DFT results

- AgLaOS(102)/PrSF(001): r²SCAN+rVV10 work of separation W_sep 1.25 J/m², minimum distance across the interface d_min 2.36 Å, interfacial dipole -0.845 eV
- interface between Ti(0001) and YF3(001) (β-YF3 type): r²SCAN+rVV10 (remark: this method failed a lab check: a work of adhesion's change between two substrates) work of separation W_sep 1.47 J/m², metal–substrate work of adhesion W_a (not exceeding 2σ_metal) 1.47 J/m², wetting angle θ 113 deg
- F-43m ZnTe(110) on P-3m1 BaMg2Bi2(0001): r²SCAN+rVV10 work of separation W_sep 0.488 J/m², minimum distance across the interface d_min 2.75 Å, interfacial dipole 0.823 eV
- CaF2(111)/LaVO4(010): r²SCAN+rVV10 work of separation W_sep 0.571 J/m², minimum distance across the interface d_min 2.35 Å, interfacial dipole -0.190 eV
- P42/mnm CrO2(110) on Fm-3m Al(110), fit 3: r²SCAN+rVV10 work of separation W_sep 2.78 J/m², minimum distance across the interface d_min 1.72 Å, contact potential difference V_CPD 1.86 eV
- P4/nmm PbClF(001) on P4/nmm LaSF(001): r²SCAN+rVV10 work of separation W_sep 0.887 J/m², minimum distance across the interface d_min 2.98 Å, interfacial dipole 0.119 eV
- I-42m Zr3GeO8(001) on P2/c ScTaO4(010): r²SCAN+rVV10 work of separation W_sep 2.44 J/m², minimum distance across the interface d_min 2.11 Å, interfacial dipole 0.861 eV
- ε-GaSe(0001)/Bi2Te2S(0001): r²SCAN+rVV10 work of separation W_sep 0.220 J/m², minimum distance across the interface d_min 3.74 Å, interfacial dipole -0.0201 eV
- CuBS2(103)/hexagonal BN(0001): r²SCAN+rVV10 work of separation W_sep 0.316 J/m², minimum distance across the interface d_min 3.12 Å, interfacial dipole 0.405 eV
- P-3m1 PtS2(0001) on P-3m1 BaMg2Sb2(0001): r²SCAN+rVV10 work of separation W_sep 0.523 J/m², minimum distance across the interface d_min 2.61 Å, interfacial dipole 0.937 eV
- YSF(0001)/rhombohedral Al2O3(0001): r²SCAN+rVV10 work of separation W_sep 1.67 J/m², minimum distance across the interface d_min 1.73 Å, interfacial dipole 1.28 eV
- Pm-3m CsCl(110) on Pbam PbZrO3(001): r²SCAN+rVV10 work of separation W_sep 0.462 J/m², minimum distance across the interface d_min 2.84 Å, interfacial dipole -1.03 eV